Compound, System, Method, Remark, Initial-state chemical shift of the O 1s binding energy from its mean in the defect-free film [eV], Initial-state oxygen 1s core-electron binding energy minus that of the same atom without the defect [eV]
amorphous In-Zn mixed oxide with a molar In-to-Zn ratio of 5:1, "O atom (bonded to 3 In and 1 Zn; 3.80 Å from the defect) at an O vacancy (charge +2; the missing O was bonded to 1 In and 2 Zn; nearest metals Zn at 2.0 Å, Zn at 2.1 Å, In at 2.3 Å, Zn at 3.2 Å and In at 3.6 Å)", r²SCAN, "not checked against measurements; a learned potential made the glass; without the cell's charged background, about 0.2 eV higher per unit of positive charge; with the core hole its sign may differ", 0.45, 0.21